First-principles data

crystal & case & method & remark & segregation energy from its most stable form, off the lattice sites beside an empty Co site, in bulk CoSi2 (negative if bound) [eV] \\
\hline
substitutional Mg on the Co site at the coincidence-site interface of Si-terminated CoSi$_2$(111) and elemental Ru(0001) & most compressed Co site, 0.86 nm² per solute atom, 7:13 surface-cell supercell match, 5.2° in-plane twist, strain of 2% and 2% applied to Ru & DFT-r2SCAN & not checked against measurements; an idealized interface, with no sites tried inside the Ru; the solute relaxes over 1 Å off that site & -1.40 \\
Mo substituting for Co at the coincidence interface of Si-terminated CoSi$_2$(111) with two sheets of graphene & substituting for Co 0.5 Å from the interface plane, one solute atom per 1.10 nm², matched at 3:7 surface cells, rotated by 10.9°, graphene strained by 0.1% and 0.1% & r2SCAN+rVV10 & not checked against measurements; an idealized interface, with no sites tried inside the graphene; the boundary rebuilt around the solute; the solute relaxes over 1 Å off that site & -1.29 \\